Computed values

[r2SCAN] Ra4Zr3TiO12 [P4/mmm]: bulk modulus K = 162 GPa
[r2SCAN] PrNdCo₄ [Pmmm, orthorhombic]: bulk modulus K = 95 GPa
[r2SCAN+rVV10] ordered Hg₀.₇₅Cd₀.₂₅Se [Pmn2₁, orthorhombic]: bulk modulus K = 52 GPa
[r2SCAN] Cu₃BSe₄ [I-42m, tetragonal]: bulk modulus K = 85 GPa
[r2SCAN] Zr₃S [Cmcm, orthorhombic]: bulk modulus K = 123 GPa
[r2SCAN+rVV10] KAgZrTe₃ [P2₁/m, monoclinic]: bulk modulus K = 29 GPa
[r2SCAN] CdSe₂O₅ [C2/c, monoclinic]: bulk modulus K = 37 GPa
[r2SCAN] Na₅UO₅ [C2/m, monoclinic]: bulk modulus K = 70 GPa